Calculated properties

Crystal, Symmetry, Theory, Remark, Energy of formation [eV per atom]
Mn3Se4, Fd-3m, optPBE-vdW, not the ground state, -0.41
MnCr5, Cmmm, PET-OMat-S (machine-learned potential), -, 0.01
B5PAs2Sb2, Imm2, r²SCAN, -, 0.08
RuNi2Cu2Al5, P4mm, optB88-vdW, doubtful: it includes the strain energy of another functional's geometry, -0.48
Ga5As2Sb3, R-3m, PET-OMAD-S (machine-learned potential), -, 0.00
MgSnSi2O7, C2, r²SCAN, -, -2.75
Ti2CoRuGe2, Pmc21, PBEsol, -, -0.64
Ti2Co3Ag2, R3m, r²SCAN, -, 0.22